{"compound": "amorphous Sc₂O₃", "system": "interstitial nitrogen atom (Nᵢ), mean over sites", "method": "HSE06", "remark": "this method failed its lab check; a learned potential made the glass", "(+/0) level relative to the valence band maximum [eV]": 2.52, "(+/0) level's depth below the conduction band minimum [eV]": 2.95, "(0/-) level relative to the valence band maximum [eV]": 2.65, "(0/-) level's depth below the conduction band minimum [eV]": 2.81, "(-/2-) level relative to the valence band maximum [eV]": 3.34, "(-/2-) level's depth below the conduction band minimum [eV]": 2.13}
{"compound": "amorphous Si₂₁.₉Nb₈.₇La₁.₆O₆₇.₈", "method": "r2SCAN+rVV10", "remark": "a learned potential made the glass", "ρ [g/cc]": 2.887, "elastic modulus [GPa]": 49.768, "mean cation coordination number": 4.354, "average bond length d_avg [Å]": 1.772, "formation energy relative to the pure elements [eV/atom]": -2.950}